First-principles data

1. a bilayer of GaSe-type Ga2SSe (Se-Ga-Ga-S from the bottom) on PtSe2 midway between AbC AbbA and AbC BccB stacking, sites lettered from the bottom, anions in capitals, strained to a common lattice: DFT-LDA (remark: not checked against measurements) energy relative to AbC AbbA stacking 18.46 meV per unit cell, interlayer distance between facing atomic planes 3.123 Å, electrostatic potential jump from the vacuum below to the vacuum above -49.0 mV